First-principles data

Within DFT-r2SCAN, BaZnSb2O5 (C2/c) is found to have a formation energy of -1.84 eV/atom.
Fe23O33 (C2/m) was studied in r2SCAN+U, where its volume equals 11.9 Å³/atom.
Within DFT-r2SCAN, ZrGaSi2 (Pmma) is found to have a volume of 17.3 Å³/atom.
V2Os2H3 (Pbam) was studied in DFT-r2SCAN, where its formation energy equals -0.12 eV/atom.
AlRuO4 (P2/c) was studied in r2SCAN+U, where its formation energy equals -1.92 eV/atom.
Within diffusion Monte Carlo on cohesion (with LDA's fixed nodes), Ca2Si (P4/n) is found to have a cohesive energy by diffusion Monte Carlo of 3.09 eV per atom.
Within DFT-r2SCAN, Mn3Ga2Al2 (C2/m) is found to have a net magnetic moment of 0.00 μB/atom.
Within r2SCAN+rVV10, TeSO (P1) is found to have a volume of 22.1 Å³/atom.
Ti2Si5 (Cmcm) was studied in DFT-r2SCAN, where its net magnetic moment equals 0.00 μB/atom.
Measurements on As2Se3 (amorphous) find a shear modulus of 7 GPa. Measurements on As2Se3 (amorphous, glass) find a Young's modulus of 18.3 GPa. Within r2SCAN+D4, As2Se3 (C2/m) is found to have a shear modulus of 17 GPa and a Young's modulus of 40 GPa.
PaHfW (P3m1) was studied in DFT-r2SCAN, where its bulk modulus equals 142 GPa.
HfO(C2O4) (I-4m2) was studied in r2SCAN+rVV10, where its volume equals 11.2 Å³/atom.